Ti3Ir2In3 in P-62m, hexagonal, (10-10) face, film 12.6 angstroms in thickness by r²SCAN => workfunction 4.18 eV
HfNi2As2 in P-3m1, (11-20) surface, 5.9 Å film by MS1 => workfunction 4.52 eV
Fe3B4 in Immm, orthorhombic, (010) face, film 7.4 angstroms in thickness by GAM (remark: doubtful) => workfunction 5.05 eV
YbMgSn in P-62m, hexagonal, (10-10) face, film 19.5 angstroms in thickness by TASK => workfunction 2.90 eV